First-principles data

Compound; Symmetry; Method; Result
monoclinic Y2C2S; C2/m, monoclinic; DFT (PBEsol); "logarithmically averaged phonon energy ħω_log 25.8 meV; London penetration depth λL in the clean limit 50 nm; ξ0 (clean limit) 583 nm; superconducting gap variation over the Fermi surface 30 %; λ × mean-squared phonon energy 913 meV²"
trigonal Zr3TcOs2; P-3m1, trigonal; DFT (PBEsol); "logarithmically averaged phonon energy ħω_log 18.9 meV; λ × mean-squared phonon energy 60 meV²"
cubic AuBi2; Pa-3, cubic; DFT (PBEsol); "logarithmically averaged phonon energy ħω_log 4.6 meV; London penetration depth λL in the clean limit 53 nm; ξ0 (clean limit) 351 nm; superconducting gap variation over the Fermi surface 37 %; λ × mean-squared phonon energy 35 meV²"
AsTe; Fm-3m; DFT (PBEsol); "logarithmically averaged phonon energy ħω_log 11.3 meV; London penetration depth λL in the clean limit 24 nm; ξ0 (clean limit) 156 nm; superconducting gap variation over the Fermi surface 39 %; λ × mean-squared phonon energy 139 meV²"
CsCl-type ScIr; -; DFT (PBEsol); "logarithmically averaged phonon energy ħω_log 13.6 meV; λ × mean-squared phonon energy 20 meV²"
trigonal ThIrP; P3m1, trigonal; DFT (PBEsol); "logarithmically averaged phonon energy ħω_log 11.0 meV; London penetration depth λL in the clean limit 74 nm; ξ0 (clean limit) 492 nm; λ × mean-squared phonon energy 144 meV²; thermodynamic critical field μ₀H_c(T = 0 K) 7 mT"
tetragonal Li2Cu3Be; P4/mmm, tetragonal; DFT (PBEsol); "logarithmically averaged phonon energy ħω_log 18.7 meV; λ × mean-squared phonon energy 277 meV²"
ZrRe2; P63/mmc; DFT (PBEsol); "logarithmically averaged phonon energy ħω_log 14.2 meV; London penetration depth λL in the clean limit 67 nm; ξ0 (clean limit) 32 nm; superconducting gap variation over the Fermi surface 25 %; λ × mean-squared phonon energy 220 meV²"
KIrAs; P4/nmm; DFT (PBEsol); "logarithmically averaged phonon energy ħω_log 11.8 meV; London penetration depth λL in the clean limit 82 nm; ξ0 (clean limit) 932 nm; λ × mean-squared phonon energy 96 meV²"
C15 Laves phase BaPd2; Fd-3m, cubic; DFT (PBEsol); "logarithmically averaged phonon energy ħω_log 8.9 meV; λ × mean-squared phonon energy 14 meV²"
Cu3Au-type MgPt3; -; DFT (PBEsol); "logarithmically averaged phonon energy ħω_log 13.2 meV; London penetration depth λL in the clean limit 36 nm; ξ0 (clean limit) 893 nm; λ × mean-squared phonon energy 94 meV²"
tetragonal LaAgBi2; P4/nmm, tetragonal; DFT (PBEsol); "logarithmically averaged phonon energy ħω_log 8.1 meV; λ × mean-squared phonon energy 36 meV²"